Compound; Space group; System; Theory; Remark; Result
cubic GaAs; -; Te_As defect, at the chemical-potential limit giving the lowest formation energy, Δμ(Te) = -0.89 eV, Δμ(As) = -0.9 eV (elemental references); r2SCAN with HSE06 band edges; not checked against measurements; "energy of formation for net charge +1 with the electron chemical potential at the VBM -0.21 eV; E_form (E_F at midgap) 0.46 eV"
rhombohedral YOF; R3̄m; Mo_Y defect, at the chemical-potential limit giving the lowest formation energy, Δμ(Mo) = -0.47 eV, Δμ(Y) = -5.5 eV (elemental references); r2SCAN with HSE06 band edges; "the defect may not keep this charge in a larger cell; an unsure finite-size correction; not checked against measurements"; "energy of formation for net charge -4 with the electron chemical potential at the VBM 26.25 eV; energy of formation for net charge -5 with the electron chemical potential at the VBM 33.02 eV"
B-Ta₂O₅; -; Zn_Ta defect, at the chemical-potential limit giving the lowest formation energy, Δμ(Zn) = -2.42 eV, Δμ(Ta) = -8.07 eV (elemental references); r2SCAN with HSE06 band edges; not checked against measurements; "energy of formation for net charge +2 with the electron chemical potential at the VBM 1.88 eV; energy of formation for net charge +1 with the electron chemical potential at the VBM 3.33 eV; energy of formation for net charge 0 with the electron chemical potential at the VBM 4.92 eV; energy of formation for net charge -1 with the electron chemical potential at the VBM 6.78 eV; energy of formation for net charge -3 with the electron chemical potential at the VBM 9.18 eV; E_form (E_F at midgap) 2.07 eV"
MgO; Fm-3m; Fe on Mg's site, in the growth that favours it most, with chemical potentials relative to the elements of 0 eV for Fe and -3.06 eV for Mg; r2SCAN with HSE06 band edges; not checked against measurements; "energy of formation for net charge +2 with the electron chemical potential at the VBM -3.34 eV; energy of formation for net charge +1 with the electron chemical potential at the VBM -2.67 eV; energy of formation for net charge 0 with the electron chemical potential at the VBM 0.58 eV; energy of formation for net charge -1 with the electron chemical potential at the VBM 6.57 eV; E_form (E_F at midgap) 0.58 eV"
monoclinic Al₇BN₈; Cm; Ga_Al defect, ordered alloy, 4b site with 4 N nearest neighbors at an average distance of 1.90 Å, under the growth conditions most favorable for the defect, Δμ_Ga = 0 eV and Δμ_Al = -1.96 eV relative to the elemental phases; r2SCAN with HSE06 band edges; "the host itself is unstable; the chemical potentials are unsure; not checked against measurements"; "energy of formation for net charge +2 with the electron chemical potential at the VBM -1.41 eV; energy of formation for net charge +1 with the electron chemical potential at the VBM -0.76 eV; energy of formation for net charge 0 with the electron chemical potential at the VBM -0.04 eV; E_form (E_F at midgap) -0.04 eV"
monoclinic ZrO2; P21/c; interstitial K, in the growth that favours it most, with chemical potentials relative to the elements of -0.01 eV for K; r2SCAN with HSE06 band edges; "a lower state may be missing; not checked against measurements"; "energy of formation for net charge +1 with the electron chemical potential at the VBM 1.10 eV; E_form (E_F at midgap) 3.70 eV"
3R-MoS2; R3m; interstitial Mg, in the growth that favours it most, with chemical potentials relative to the elements of -1.94 eV for Mg; r2SCAN+rVV10 with HSE06 band edges; "a lower state may be missing; not checked against measurements"; "energy of formation for net charge +2 with the electron chemical potential at the VBM 0.16 eV; energy of formation for net charge +1 with the electron chemical potential at the VBM 1.29 eV; E_form (E_F at midgap) 1.58 eV"
cubic Y₂O₃; Ia3̄; Ru_Y defect, substitutional 8a site bonded to 6 O, mean bond length at the site 2.28 Å, chemical-potential limit that minimises the formation energy, μ_Ru − μ_Ru(elemental) = 0 eV, μ_Y − μ_Y(elemental) = -6.8 eV; r2SCAN with HSE06 band edges; "the defect may not keep this charge in a larger cell; an unsure finite-size correction; not checked against measurements"; "energy of formation for net charge +5 with the electron chemical potential at the VBM -3.52 eV; energy of formation for net charge -5 with the electron chemical potential at the VBM 27.21 eV"
c-In₂O₃; -; Na_In defect, at the 24d position, 6 × O at ⟨d⟩ = 2.19 Å, dopant-favourable limit of the growth conditions (Δμ_Na = -2.34 eV, Δμ_In = -2.98 eV, zero = pure element); r2SCAN with HSE06 band edges + a polaron self-interaction correction; not checked against measurements; energy of formation for net charge -1 with the electron chemical potential at the VBM 5.12 eV
wurtzite AlN; P63mc; Re on Al's site, in the growth that favours it most, with chemical potentials relative to the elements of 0 eV for Re and -2.23 eV for Al; r2SCAN with HSE06 band edges; not checked against measurements; "energy of formation for net charge +2 with the electron chemical potential at the VBM -0.79 eV; energy of formation for net charge +1 with the electron chemical potential at the VBM 1.68 eV; energy of formation for net charge 0 with the electron chemical potential at the VBM 4.98 eV; energy of formation for net charge -1 with the electron chemical potential at the VBM 9.42 eV; energy of formation for net charge -2 with the electron chemical potential at the VBM 14.40 eV; E_form (E_F at midgap) 4.48 eV"
wurtzite ZnO; -; Cl_O defect, at the chemical-potential limit giving the lowest formation energy, Δμ(Cl) = -2.07 eV, Δμ(O) = -3.28 eV (elemental references); r2SCAN with HSE06 band edges + a hydrogenic model with r2SCAN's band mass; "not converged with the cell's size; not checked against measurements"; energy of formation for net charge 0 with the electron chemical potential at the VBM 0.75 eV
3C-SiC; -; Pdᵢ defect, best-case growth conditions for incorporation, μ_Pd = -0.73 eV with the elemental standard state as zero; r2SCAN with HSE06 band edges; "a lower state may be missing; the defect may not keep this charge in a larger cell; an unsure finite-size correction; not checked against measurements"; energy of formation for net charge +3 with the electron chemical potential at the VBM 7.55 eV
yttrium aluminum garnet (Y₃Al₅O₁₂); -; Ti_Al defect, substitutional 16a site bonded to 6 O, mean bond length at the site 1.92 Å, chemical-potential limit that minimises the formation energy, μ_Ti − μ_Ti(elemental) = -0.98 eV, μ_Al − μ_Al(elemental) = -1.43 eV; r2SCAN with HSE06 band edges; not checked against measurements; "energy of formation for net charge +1 with the electron chemical potential at the VBM -4.22 eV; energy of formation for net charge 0 with the electron chemical potential at the VBM 0.30 eV; energy of formation for net charge -1 with the electron chemical potential at the VBM 6.32 eV; E_form (E_F at midgap) -1.09 eV"
HfO2; Pca21; interstitial As, in the growth that favours it most, with chemical potentials relative to the elements of 0 eV for As; r2SCAN with HSE06 band edges; "a lower state may be missing; the guest may have taken a host atom's site; not checked against measurements"; energy of formation for net charge -3 with the electron chemical potential at the VBM 19.38 eV
ferroelectric LiNbO₃; R3c; Ruᵢ defect, best-case growth conditions for incorporation, μ_Ru = 0 eV with the elemental standard state as zero; r2SCAN with HSE06 band edges; "a lower state may be missing; the guest may have taken a host atom's site; not checked against measurements"; "energy of formation for net charge +3 with the electron chemical potential at the VBM -7.18 eV; energy of formation for net charge +2 with the electron chemical potential at the VBM -4.36 eV"
corundum-type Ga₂O₃; -; As_O defect, at the chemical-potential limit giving the lowest formation energy, Δμ(As) = 0 eV, Δμ(O) = -2.85 eV (elemental references); r2SCAN with HSE06 band edges; not checked against measurements; "energy of formation for net charge +2 with the electron chemical potential at the VBM -0.08 eV; energy of formation for net charge +1 with the electron chemical potential at the VBM 2.29 eV; energy of formation for net charge 0 with the electron chemical potential at the VBM 5.69 eV; energy of formation for net charge -1 with the electron chemical potential at the VBM 9.03 eV"
cubic BP; -; H_P defect, at the chemical-potential limit giving the lowest formation energy, Δμ(H) = -0.71 eV, Δμ(P) = -0.7 eV (elemental references); r2SCAN with HSE06 band edges; "the defect may not keep this charge in a larger cell; an unsure finite-size correction; not checked against measurements"; energy of formation for net charge -2 with the electron chemical potential at the VBM 9.19 eV
monoclinic As₂Se₃; C2/m; Znᵢ defect, best-case growth conditions for incorporation, μ_Zn = -1.45 eV with the elemental standard state as zero; r2SCAN+rVV10 with HSE06 band edges; "a lower state may be missing; not checked against measurements"; "energy of formation for net charge +2 with the electron chemical potential at the VBM 0.40 eV; energy of formation for net charge +1 with the electron chemical potential at the VBM 1.02 eV; energy of formation for net charge 0 with the electron chemical potential at the VBM 1.25 eV; E_form (E_F at midgap) 1.25 eV"
monoclinic ordered In₀.₁₂₅Al₀.₈₇₅N; Cm; Ruᵢ defect, ordered alloy, Δμ_Ru = -0.97 eV relative to the elemental phase; r2SCAN with HSE06 band edges; "a lower state may be missing; an unsure finite-size correction; not converged with the cell's size; not checked against measurements"; "energy of formation for net charge +4 with the electron chemical potential at the VBM 2.06 eV; energy of formation for net charge +3 with the electron chemical potential at the VBM 1.69 eV; energy of formation for net charge +2 with the electron chemical potential at the VBM 2.36 eV; E_form (E_F at midgap) 6.89 eV"
cubic BAs; F4̄3m; S_As defect, at the chemical-potential limit giving the lowest formation energy, Δμ(S) = -0.73 eV, Δμ(As) = 0 eV (elemental references); r2SCAN with HSE06 band edges; not checked against measurements; "energy of formation for net charge +1 with the electron chemical potential at the VBM 0.85 eV; energy of formation for net charge 0 with the electron chemical potential at the VBM 2.47 eV; E_form (E_F at midgap) 1.77 eV"
h-BN; P63/mmc; Zn on B's site, in the growth that favours it most, with chemical potentials relative to the elements of 0 eV for Zn and -1.77 eV for B; r2SCAN+rVV10 with HSE06 band edges; "not converged with the cell's size; not checked against measurements"; "energy of formation for net charge -1 with the electron chemical potential at the VBM 7.17 eV; energy of formation for net charge -2 with the electron chemical potential at the VBM 13.04 eV; E_form (E_F at midgap) 4.42 eV"
2H-WSe₂; -; Ge_W defect, at the chemical-potential limit giving the lowest formation energy, Δμ(Ge) = -0.07 eV, Δμ(W) = -1.01 eV (elemental references); r2SCAN+rVV10 with HSE06 band edges; not checked against measurements; "energy of formation for net charge -1 with the electron chemical potential at the VBM 3.97 eV; energy of formation for net charge -2 with the electron chemical potential at the VBM 4.90 eV; E_form (E_F at midgap) 3.22 eV"
wurtzite InN; -; P_In defect, Δμ_P = -1.29 eV, Δμ_In = 0 eV, relative to the elemental phases; r2SCAN with HSE06 band edges + a hydrogenic model with r2SCAN's band mass; "an unsure finite-size correction; not checked against measurements"; "energy of formation for net charge +1 with the electron chemical potential at the VBM -1.51 eV; energy of formation for net charge 0 with the electron chemical potential at the VBM -0.84 eV"
cubic SrTiO₃; Pm3̄m; Ga_Ti defect, at the chemical-potential limit giving the lowest formation energy, Δμ(Ga) = -3.88 eV, Δμ(Ti) = -8.87 eV (elemental references); r2SCAN with HSE06 band edges; not checked against measurements; "energy of formation for net charge +1 with the electron chemical potential at the VBM 1.14 eV; energy of formation for net charge -1 with the electron chemical potential at the VBM 1.68 eV; E_form (E_F at midgap) 0.02 eV"
monoclinic ordered Sc₀.₁₂₅Al₀.₈₇₅N; Cm; Siᵢ defect, atomically ordered alloy, growth limit most favourable to defect formation, silicon chemical potential of 0 eV measured from the element; r2SCAN with HSE06 band edges; "a lower state may be missing; not checked against measurements"; "energy of formation for net charge +1 with the electron chemical potential at the VBM 4.41 eV; energy of formation for net charge -3 with the electron chemical potential at the VBM 21.50 eV"
cubic Sc2O3; Ia-3; Sb on Sc's site, on the 8a site with 6 O neighbours at a mean 2.12 Å, in the growth that favours it most, with chemical potentials relative to the elements of 0 eV for Sb and -6.14 eV for Sc; r2SCAN with HSE06 band edges; not checked against measurements; "energy of formation for net charge +2 with the electron chemical potential at the VBM -5.33 eV; energy of formation for net charge +1 with the electron chemical potential at the VBM -1.53 eV; energy of formation for net charge 0 with the electron chemical potential at the VBM 1.46 eV; E_form (E_F at midgap) 0.36 eV"
cristobalite-like GeSe₂; I4̄2d; Mo_Ge defect, at the chemical-potential limit giving the lowest formation energy, Δμ(Mo) = -1.42 eV, Δμ(Ge) = -0.06 eV (elemental references); r2SCAN+rVV10 with HSE06 band edges; "an unsure finite-size correction; not checked against measurements"; energy of formation for net charge -4 with the electron chemical potential at the VBM 10.70 eV
hexagonal La2O3; P-3m1; interstitial Ar, in the growth that favours it most, with chemical potentials relative to the elements of 0 eV for Ar; r2SCAN with HSE06 band edges; "a lower state may be missing; not checked against measurements"; "energy of formation for net charge +1 with the electron chemical potential at the VBM 3.69 eV; energy of formation for net charge 0 with the electron chemical potential at the VBM 4.00 eV"
GaAl7N8; Cm; interstitial Cr, an ordered alloy, in the growth that favours it most, with chemical potentials relative to the elements of -0.46 eV for Cr; r2SCAN with HSE06 band edges; "a lower state may be missing; not checked against measurements"; "energy of formation for net charge +1 with the electron chemical potential at the VBM 4.22 eV; energy of formation for net charge 0 with the electron chemical potential at the VBM 8.36 eV"
zinc-blende ZnSe; -; Sb_Se defect, at the chemical-potential limit giving the lowest formation energy, Δμ(Sb) = -0.15 eV, Δμ(Se) = -1.7 eV (elemental references); r2SCAN with HSE06 band edges + a polaron self-interaction correction; not checked against measurements; energy of formation for net charge 0 with the electron chemical potential at the VBM 1.20 eV
rutile (TiO₂); -; Sc_Ti defect, at the chemical-potential limit giving the lowest formation energy, Δμ(Sc) = -8.05 eV, Δμ(Ti) = -7.76 eV (elemental references); r2SCAN with HSE06 band edges; not checked against measurements; "energy of formation for net charge +1 with the electron chemical potential at the VBM 2.01 eV; energy of formation for net charge -1 with the electron chemical potential at the VBM 2.09 eV; E_form (E_F at midgap) 0.40 eV"
tungstenite (WS₂); P6₃/mmc; Mg_W defect, at the chemical-potential limit giving the lowest formation energy, Δμ(Mg) = -3.38 eV, Δμ(W) = -2.71 eV (elemental references); r2SCAN+rVV10 with HSE06 band edges; not checked against measurements; "energy of formation for net charge 0 with the electron chemical potential at the VBM 3.78 eV; energy of formation for net charge -1 with the electron chemical potential at the VBM 4.14 eV; energy of formation for net charge -2 with the electron chemical potential at the VBM 5.09 eV; E_form (E_F at midgap) 3.35 eV"